Within rev-vdW-DF2, a 5-layer stack of MoS2 in AbA CaC AcA CaC AcA stacking (sites labeled bottom to top, uppercase for anions and lowercase for cations) (remark: not checked against measurements) is found to have a valence band maximum relative to the vacuum above of -5.543 eV and a conduction band minimum relative to the vacuum above of -4.605 eV.

Within DFT-LDA, an AbC-AbC-stacked parallel SnSe2 bilayer (sites labeled bottom to top, uppercase for anions and lowercase for cations) (remark: not checked against measurements) is found to have a valence band maximum relative to the vacuum above of -6.038 eV and a conduction band minimum relative to the vacuum above of -5.514 eV.

a heterobilayer with BN on top of polar CuInP2Se6 (cells: √7×√7 on 1×1, rotation: 19°, strained to fit: polar layer, its dipole: toward BN, its contact side: with Cu) was studied in optB86b-vdW (remark: not checked against measurements), where its valence band maximum relative to the vacuum above equals -5.582 eV and its conduction band minimum relative to the vacuum above equals -4.804 eV.

monolayer GeS (SnS type) (structural relaxation initialized in a polar state) was studied in DFT (PBEsol) (remark: not checked against measurements), where its valence band maximum relative to the vacuum above equals -4.604 eV and its conduction band minimum relative to the vacuum above equals -3.358 eV.

Within rev-vdW-DF2 with spin-orbit coupling, a parallel bilayer of MoSe2 in AbA BcB stacking (at +1% biaxial strain, sites lettered from the bottom, anions in capitals) (remark: not checked against measurements) is found to have a valence band maximum relative to the vacuum above (at Γ) of -5.300 eV, a share of the valence band maximum on layer 1 from the bottom of 47 %, a share of the valence band maximum on layer 2 from the bottom of 53 %, a conduction band minimum relative to the vacuum above (at K) of -4.221 eV, a share of the conduction band minimum on layer 1 from the bottom of 100 % and a share of the conduction band minimum on layer 2 from the bottom of 0.00 %.

a stack of MoSe2, WSe2 and MoSe2 (bottom to top) in AbA BcB CaC stacking (sites lettered from the bottom, anions in capitals, strained to a common lattice) was studied in rev-vdW-DF2 with spin-orbit coupling (remark: not checked against measurements), where its valence band maximum relative to the vacuum above (at K) equals -5.190 eV, its share of the valence band maximum on layer 1 from the bottom equals 1 %, its share of the valence band maximum on layer 2 from the bottom equals 99 %, its share of the valence band maximum on layer 3 from the bottom equals 0.00 %, its conduction band minimum relative to the vacuum above (at 0.56 of the way from Γ to K) equals -4.253 eV and its share of the conduction band minimum on layer 1 from the bottom equals 48 %.

Within HSE06 on r2SCAN+rVV10 geometries, the AbC/AcB structure of antiparallel (AP) bilayer ZrSe2 (layers pressed together at 2 GPa, registry given from bottom to top, anions as capital letters) (remark: not checked against measurements) is found to have a valence band maximum relative to the vacuum above (at Γ) of -6.117 eV, a share of the valence band maximum on layer 1 from the bottom of 68 %, a share of the valence band maximum on layer 2 from the bottom of 32 %, a conduction band minimum relative to the vacuum above (at M) of -4.981 eV, a share of the conduction band minimum on layer 1 from the bottom of 11 % and a share of the conduction band minimum on layer 2 from the bottom of 89 %.

monolayer α-In2Se3 (tetrahedral side up) atop monolayer α-In2Se3 (tetrahedral side down) in the AbBcA BaCcB arrangement (layers pressed together at 1 GPa, registry given from bottom to top, anions as capital letters) was studied in DFT-LDA (remark: not checked against measurements; a layer's own planes slip at some shifts, so it may keep its form only by symmetry), where its valence band maximum relative to the vacuum above equals -5.007 eV and its conduction band minimum relative to the vacuum above equals -4.617 eV.

single-layer WS2 stacked on polar single-layer Ga2S3 with the α-In2Se3 structure (2×2/√3×√3 stacking, 30° rotation, mismatch taken up by the polar layer, its dipole and fourfold-coordinated side facing WS2) was studied in rev-vdW-DF2 with spin-orbit coupling (remark: not checked against measurements), where its valence band maximum relative to the vacuum above (at 0.50 of the way from Γ to K in the supercell's folded zone) equals -5.724 eV, its share of the valence band maximum on layer 1 from the bottom equals 100 %, its share of the valence band maximum on layer 2 from the bottom equals 0.00 %, its conduction band minimum relative to the vacuum above (at 0.89 of the way from M to K in the supercell's folded zone) equals -4.133 eV, its share of the conduction band minimum on layer 1 from the bottom equals 6 % and its share of the conduction band minimum on layer 2 from the bottom equals 94 %.

an antiparallel bilayer of MgCl2 on H-MoTe2 in AbA CbA stacking (sites lettered from the bottom, anions in capitals, strained to a common lattice) was studied in DFT-LDA (remark: not checked against measurements), where its valence band maximum relative to the vacuum above equals -4.986 eV and its conduction band minimum relative to the vacuum above equals -3.815 eV.

a 5-layer stack of BN in Ab Bc Cb Bc Ca stacking (sites labeled bottom to top, uppercase for anions and lowercase for cations) was studied in rev-vdW-DF2 with spin-orbit coupling (remark: not checked against measurements), where its valence band maximum relative to the vacuum above (at K) equals -5.762 eV, its share of the valence band maximum on layer 1 from the bottom equals 100 %, its share of the valence band maximum on layer 2 from the bottom equals 0.00 %, its share of the valence band maximum on layer 3 from the bottom equals 0.00 %, its share of the valence band maximum on layer 4 from the bottom equals 0.00 % and its share of the valence band maximum on layer 5 from the bottom equals 0.00 %.

Within r2SCAN+rVV10, a bilayer of GaSe-type Ga2SSe (Se-Ga-Ga-S from the bottom) on H-MoTe2 in AbA BccB stacking (stacking order: bottom → top, anions: uppercase, in-plane lattices: strained to match) (remark: not checked against measurements) is found to have a valence band maximum relative to the vacuum above (at K) of -5.356 eV, a share of the valence band maximum on layer 1 from the bottom of 100 %, a share of the valence band maximum on layer 2 from the bottom of 0.00 %, a conduction band minimum relative to the vacuum above (at K) of -4.312 eV, a share of the conduction band minimum on layer 1 from the bottom of 100 % and a share of the conduction band minimum on layer 2 from the bottom of 0.00 %.

a 5-layer stack of GaS in AbbA BccB CaaC AbbA BccB stacking (sites lettered from the bottom, anions in capitals) was studied in rev-vdW-DF2 with spin-orbit coupling (remark: not checked against measurements), where its valence band maximum relative to the vacuum above (at 0.07 of the way from Γ to K) equals -5.902 eV, its share of the valence band maximum on layer 1 from the bottom equals 7 %, its share of the valence band maximum on layer 2 from the bottom equals 22 %, its share of the valence band maximum on layer 3 from the bottom equals 33 %, its share of the valence band maximum on layer 4 from the bottom equals 28 % and its share of the valence band maximum on layer 5 from the bottom equals 10 %.

a CuInP2S6-type monolayer of CuInP2Se6 (relaxed from a polar start, dipole pointing up) was studied in PBEsol with spin-orbit coupling (remark: not checked against measurements), where its valence band maximum relative to the vacuum above (at Γ) equals -5.308 eV and its conduction band minimum relative to the vacuum above (at Γ) equals -4.362 eV.

a stack of α-In2Se3-type In2S3 (fourfold side down), α-In2Se3-type In2S3 (fourfold side down) and α-In2Se3-type In2S3 (fourfold side up) (bottom to top) in AbBcA BcCaB CbAaC stacking (sites labeled bottom to top, uppercase for anions and lowercase for cations) was studied in rev-vdW-DF2 (remark: not checked against measurements; rough, as the gap is nearly or fully closed), where its valence band maximum relative to the vacuum above equals -5.593 eV and its conduction band minimum relative to the vacuum above equals -5.626 eV.

monolayer SnTe (SnS type) (armchair strain: +4%, zigzag axis: fixed, ions relaxed, initial structure: polar) was studied in r2SCAN+rVV10 (remark: not checked against measurements), where its valence band maximum relative to the vacuum above (at 0.80 of the way from Γ to X) equals -4.407 eV and its conduction band minimum relative to the vacuum above (at 0.80 of the way from Γ to Y) equals -3.324 eV.

Within rev-vdW-DF2 with spin-orbit coupling, an antiparallel bilayer of InSe in AbbA BaaB stacking (sites lettered from the bottom, anions in capitals) (remark: not checked against measurements) is found to have a valence band maximum relative to the vacuum above (at 0.19 of the way from Γ to K) of -5.840 eV, a share of the valence band maximum on layer 1 from the bottom of 50 %, a share of the valence band maximum on layer 2 from the bottom of 50 %, a conduction band minimum relative to the vacuum above (at Γ) of -4.878 eV, a share of the conduction band minimum on layer 1 from the bottom of 50 % and a share of the conduction band minimum on layer 2 from the bottom of 50 %.

a 5-layer stack of WS2 in AbA BcB CaC BcB CbC stacking (sites labeled bottom to top, uppercase for anions and lowercase for cations) was studied in rev-vdW-DF2 with spin-orbit coupling (remark: not checked against measurements), where its valence band maximum relative to the vacuum above (at Γ) equals -5.329 eV, its share of the valence band maximum on layer 1 from the bottom equals 4 %, its share of the valence band maximum on layer 2 from the bottom equals 24 %, its share of the valence band maximum on layer 3 from the bottom equals 44 %, its share of the valence band maximum on layer 4 from the bottom equals 24 % and its share of the valence band maximum on layer 5 from the bottom equals 4 %.

Within optB86b-vdW, single-layer WS2 stacked on polar single-layer Al2Se3 with the α-In2Se3 structure (2×2/√3×√3 stacking, 30° rotation, mismatch taken up by the polar layer, its dipole and fourfold-coordinated side facing WS2) (remark: not checked against measurements) is found to have a valence band maximum relative to the vacuum above of -4.609 eV and a conduction band minimum relative to the vacuum above of -3.995 eV.

Within rev-vdW-DF2 with spin-orbit coupling, monolayer H-MoTe2 on a polar monolayer of CuInP2S6 (√3×√3 on 1×1 cells, rotated by 30°, the polar layer strained to fit, the polar layer's dipole away from H-MoTe2, which lies on its side without the Cu) (remark: not checked against measurements) is found to have a valence band maximum relative to the vacuum above (at Γ in the supercell's folded zone) of -4.973 eV, a share of the valence band maximum on layer 1 from the bottom of 2 %, a share of the valence band maximum on layer 2 from the bottom of 98 %, a conduction band minimum relative to the vacuum above (at Γ in the supercell's folded zone) of -4.674 eV, a share of the conduction band minimum on layer 1 from the bottom of 88 % and a share of the conduction band minimum on layer 2 from the bottom of 12 %.

a bilayer of WSSe (S-W-Se from the bottom) on WSSe (Se-W-S from the bottom) in AbA BaB stacking (sites lettered from the bottom, anions in capitals) was studied in rev-vdW-DF2 (remark: not checked against measurements), where its valence band maximum relative to the vacuum above equals -4.782 eV and its conduction band minimum relative to the vacuum above equals -3.662 eV.

an antiparallel CdBr2/InSe heterobilayer with AbbA CbA stacking (CdBr2 on top) (stacking order: bottom → top, anions: uppercase, in-plane lattices: strained to match) was studied in HSE06 on r2SCAN+rVV10 geometries (remark: not checked against measurements), where its valence band maximum relative to the vacuum above (at 0.26 of the way from Γ to K) equals -6.403 eV, its share of the valence band maximum on layer 1 from the bottom equals 96 %, its share of the valence band maximum on layer 2 from the bottom equals 4 %, its conduction band minimum relative to the vacuum above (at Γ) equals -4.037 eV, its share of the conduction band minimum on layer 1 from the bottom equals 82 % and its share of the conduction band minimum on layer 2 from the bottom equals 18 %.

Within rev-vdW-DF2, a 5-layer stack of WSe2 in AbA BcB CbC AcA CbC stacking (sites labeled bottom to top, uppercase for anions and lowercase for cations) (remark: not checked against measurements) is found to have a valence band maximum relative to the vacuum above of -5.104 eV and a conduction band minimum relative to the vacuum above of -4.052 eV.

Within r2SCAN+rVV10, 1L H-WSTe (Te-W-S, Te side down) on 1L WSe2 in the AbA BaB configuration (stacking order: bottom → top, anions: uppercase, in-plane lattices: strained to match) (remark: not checked against measurements) is found to have a valence band maximum relative to the vacuum above (at Γ) of -5.946 eV, a share of the valence band maximum on layer 1 from the bottom of 2 %, a share of the valence band maximum on layer 2 from the bottom of 98 %, a conduction band minimum relative to the vacuum above (at K) of -5.157 eV, a share of the conduction band minimum on layer 1 from the bottom of 100 % and a share of the conduction band minimum on layer 2 from the bottom of 0.00 %.